Compound	Case	Method	Remark	Width of a shear domain wall (Frenkel-Kontorova model) [nm]
parallel bilayer of MoGe₂N₄ sliding from AbBcBbA BcCaCcB to AbBcBbA CaAbAaC stacking	sites labeled bottom to top, uppercase for anions and lowercase for cations	optB86b-vdW	the same calculation in r2SCAN+rVV10 missed its lab check	6.11